Calculations on C_Si–Au_Si in diamond cubic silicon (charge -1, spin 1, about C3v symmetry, nucleus: Au with 1 C at 2.26 Å and 3 Si at 2.46 to 2.47 Å, part of the defect and with the most spin) with PBEsol on HSE06 geometries (remark: transition-metal guests' couplings missed their lab check; the orbital term is left out, and may be large) yield an isotropic ¹⁹⁷Au hyperfine coupling a of -14.4 MHz and an axial ¹⁹⁷Au hyperfine coupling b (A∥ = a + 2b) of -6.36 MHz.

With PBEsol on HSE06 geometries, we obtain for Au_Si in alpha-quartz silica (space group No. 154) (charge +1, spin 1, about C1 symmetry, nucleus: Au with 4 O at 1.87 to 1.89 Å, part of the defect and with the most spin) (remark: transition-metal guests' couplings missed their lab check; the orbital term is left out, and may be large) an isotropic ¹⁹⁷Au hyperfine coupling a of -42.4 MHz and an axial ¹⁹⁷Au hyperfine coupling b (A∥ = a + 2b) of 3.32 MHz.